According to r2SCAN, amorphous SiBCN with 8% H and one added La atom (charge q = +1, average of all cells) (remark: the glass is a bond-switching model; charge or spin leaves the guest in some cells; an electronic state is unsure) has an elastic strain energy of the glass network at the migration transition state of 4.77 eV.